Simulation summary

Sr2ZnSb2 in Ibam by PBE -> volume 32.4 A^3/atom
KBa2CuO3 in P4/mmm, no spin by r2SCAN -> volume 20.3 A^3/atom
Co2Rh4GaAl in R-3m by r2SCAN -> volume 13.1 A^3/atom
Rb3Th2Cl9 in R-3c by r2SCAN+rVV10 -> volume 30.4 A^3/atom
Cd2AsCl in P-4m2 by r2SCAN+rVV10 -> volume 28.0 A^3/atom
MnFeCo in Pnma by r2SCAN -> volume 12.4 A^3/atom
Ba2GaTaO6 in Fm-3m by r2SCAN -> volume 13.1 A^3/atom
NaIn3F6 in Fm-3m by r2SCAN -> volume 16.1 A^3/atom
PH2Cl3 in R-3, no spin by r2SCAN+D4 -> volume 20.4 A^3/atom
Tl4CuO2I2 in Ibam by r2SCAN -> volume 30.1 A^3/atom
CoAsTe in Pbca by r2SCAN -> volume 18.2 A^3/atom
Cu2BeZn in Fm-3m by r2SCAN -> volume 11.1 A^3/atom
MgNiSiO4 in Imma by r2SCAN+U -> volume 9.3 A^3/atom
BaPtSi in P213 by r2SCAN+rVV10 -> volume 24.5 A^3/atom
Ru4SnSi3 in R3, no spin by r2SCAN -> volume 14.1 A^3/atom
TaO2F in P3121 by r2SCAN+rVV10 -> volume 14.8 A^3/atom